First-principles data

the reaction HI* + Br* → HBr* + I* on Mo(110); r2SCAN+rVV10//rev-vdW-DF2 (remark: not checked against measurements); reaction energy relative to isolated adsorbed species, without coadsorbate interactions: 0.12 eV
the reaction AlCl2F* → AlCl2* + F* on Al/Rh-terminated RhAl(110); optB88-vdW//rev-vdW-DF2 (remark: this method puts whole depositions too far uphill); reaction energy relative to isolated adsorbed species, without coadsorbate interactions: 0.61 eV
otherwise clean Si(001)-2×1, with one P atom in the nearest like top site that isn't bonded to the site, reaction SiH2Cl* → SiH2* + Cl* (decomposition of an adsorbed fragment; the group's Cl moves to a surface Si atom that is three or more bonds from its site, and its Si atom bonds to a surface Si atom that is two bonds from its site) at the two atoms of one dimer (Si-SiH2Cl and Si-Cl), 2.36 nm² cell; rev-vdW-DF2//r2SCAN+rVV10 (remark: not checked against measurements; a state with two lone dangling bonds may have a lower, spin-polarized form; its electronic state is in doubt); reaction energy: -0.41 eV
formation of CH3NCNCH3* and CH2* from CH3NC(CH2)NCH3* on the Si-terminated (111) face of CoSi2 precoated with silicon at 16.1 at./nm², simulation cell of 1.12 nm² in the surface plane; rev-vdW-DF2 (remark: not checked against measurements); reaction energy relative to isolated adsorbed species, without coadsorbate interactions: 1.13 eV
surface reaction cyclo[C(CHCH)CHCHCHCH](ads) → cyclo[C(CHC)CHCHCHCH](ads) + H(ads) on Ru(0001); optB88-vdW//rev-vdW-DF2 (remark: not checked against measurements); reaction energy relative to isolated adsorbed species, without coadsorbate interactions: -0.18 eV
a-SiO2 (4.1 OH/nm²), reaction [C2H3O2]* + Ru(cymene)(chd) → [C2H3O2]Ru(cymene)* + chd (Ru(cymene)(chd) = (1,3-cyclohexadiene)(p-cymene)ruthenium) at a full inhibitor layer of acetic acid (bound by AcOH + OH* → C2H3O2* + H2O; 3.4 per nm²), less one molecule per cell,, lateral cell area: 1.45 nm²; optB88-vdW//r2SCAN+rVV10 (remark: not checked against measurements; one patch of a glass that a learned potential made; the slab has a lower form); reaction energy from the separated reactants to the separated products: 1.33 eV
reaction between adsorbed H2O and one oxygen adatom forming 2 surface-bound OH species on the (110) face of tungsten; RPBE//rev-vdW-DF2 (remark: not checked against measurements); reaction energy relative to isolated adsorbed species, without coadsorbate interactions: 0.22 eV
OH-covered Cu2O(100) (5.6 bridging OH per nm²), a model for native Cu oxide, reaction O-H* + Hf(NO3)4 → O-Hf(NO3)3* + HNO3, lateral cell area: 1.43 nm²; r2SCAN+rVV10 (remark: not checked against measurements); ΔE_r for forming the adsorbed products from the non-interacting reactants: -1.35 eV; reaction energy from the separated reactants to the separated products: -0.72 eV; desorption energy of the gaseous by-product: 0.63 eV
cleavage of chlorine from surface-bound SiCl2F2, with SiClF2 and Cl both staying adsorbed, on NbSi2(10-12) terminated by silicon; optB88-vdW//rev-vdW-DF2 (remark: not checked against measurements); reaction energy relative to isolated adsorbed species, without coadsorbate interactions: -0.94 eV
the reaction CuCl* + B* → Cu* + BCl* on Cu(111); RPBE//rev-vdW-DF2 (remark: this method puts whole depositions too far uphill); reaction energy relative to isolated adsorbed species, without coadsorbate interactions: -1.24 eV
hydrogenated amorphous silicon carbonitride (SiCN:H) with 39% H (modelled as Si36N22C28H54), reaction Si-N + H2O → Si-OH + H-N of one molecule with one Si-N bond, at one 1.75 Å bond picked for a low transition state, with the attacked Si bonded to 1 H and 3 N, and the leaving N to 3 Si at angles of 113° and 122° to the bond; r2SCAN+rVV10 (remark: this method missed its lab check on reaction energies; the glass is a bond-switching model); ΔE_rxn (vs. free molecule + empty glass, negative = favourable): -0.22 eV
reaction step from Al(CH3)3Cl* and Rh(PF3)2* to Rh(CH3)(PF3)2* and Al(CH3)2Cl* on the Rh(111) facet; optB88-vdW//rev-vdW-DF2 (remark: this method puts whole depositions too far uphill; a pose with a barely broken bond is lower); reaction energy relative to isolated adsorbed species, without coadsorbate interactions: -1.07 eV